TaMnSr2O6 in C2/m, #12 / r²SCAN+U / sizes of spin moments (with spin-orbit coupling, Mn): 3.31 μB
In3YTe4 in R-3m, #166 / r²SCAN+rVV10 (remark: metallic, and in good metals electrons carry most of the heat) / bulk over shear modulus: 2.21 / longitudinal sound speed: 3.10 km/s / transverse sound speed: 1.65 km/s / mean sound speed: 1.84 km/s / Debye temperature: 173 K / minimum lattice thermal conductivity: 0.36 W/(m K)
PuSrBr6 in R-3, #148 / r²SCAN+U / nearest neighbours (Pu–Br): 2.77 Å / nearest neighbours (Sr–Br): 3.07 Å
Sn2PtRhMg4 in P-6m2, #187 / DFT-r2SCAN / colour CIELAB (L*): 76 / colour CIELAB (a*): 1 / colour CIELAB (b*): 3 / colour CIELAB (C*): 4
AgK2RbBr4 in Cmcm, #63 / r²SCAN+rVV10 / nearest neighbours (Ag–Br): 2.69 Å / nearest neighbours (K–Br): 3.16 Å / nearest neighbours (Rb–Br): 3.47 Å
V2TiS4 in C2/m, #12 / DFT-r2SCAN / net moment: 0.00 μB per atom
PuSrLiO5 in C2/c, #15 / DFT-r2SCAN / volume: 14.8 Å³ per atom
SnTi4C2S in P-6m2, #187 / DFT-r2SCAN / states at the Fermi level per eV per atom of its element (Ti 3d): 0.75 / states at the Fermi level per eV per atom of its element (Sn 5s): 0.038 / states at the Fermi level per eV per atom of its element (Sn 5p): 0.26 / states at the Fermi level per eV per atom of its element (C 2p): 0.048 / states at the Fermi level per eV per atom of its element (S 3p): 0.040